r2SCAN, harmonic gives ThCo2B2 [I4/mmm] a lowest Γ-point optical phonon frequency (r2SCAN, negative if imaginary) of 130 cm⁻¹, an ω_max(Γ) (r2SCAN, no LO-TO splitting) of 584 cm⁻¹, a softest cell-doubling zone-boundary phonon in r2SCAN (imaginary frequencies given as negative) of 77 cm⁻¹, a largest-magnitude imaginary frequency in the r2SCAN phonon spectrum (shown as negative, 0 if none) of 0 cm⁻¹, a r²SCAN maximum phonon frequency ω_max of 615 cm⁻¹ and a first moment of the normalized r2SCAN phonon density of states of 328 cm⁻¹.
In the lab, MoO3 (Pnma) shows a highest zone-centre phonon of 996 cm⁻¹ (298 K, b_u Mo-O stretch, infrared). r2SCAN+rVV10, harmonic predicts that MoO3 [Cmcm] has a lowest Γ-point optical phonon frequency (r2SCAN, negative if imaginary) of 94 cm⁻¹, an ω_max(Γ) (r2SCAN, no LO-TO splitting) of 968 cm⁻¹, a softest cell-doubling zone-boundary phonon in r2SCAN (imaginary frequencies given as negative) of -81 cm⁻¹, a largest-magnitude imaginary frequency in the r2SCAN phonon spectrum (shown as negative, 0 if none) of -81 cm⁻¹ and a r²SCAN maximum phonon frequency ω_max of 1050 cm⁻¹.